Computed values

crystal  symmetry  theory  magnetic moment [μB per atom]
Cr3 Fe3 Ga2  Amm2, orthorhombic  PBEsol  0.7